Calculations on rhombohedral BFO (R3c) with r²SCAN+U+rVV10 yield a magnetic moment of 0.00 μB/atom. Experimentally, BiFeO3 (perovskite) has a saturation moment per atom of 0.01 μB (in a saturating field, 5 K, weak ferromagnetism of canted antiferromagnet, epitaxial film, SQUID magnetometry).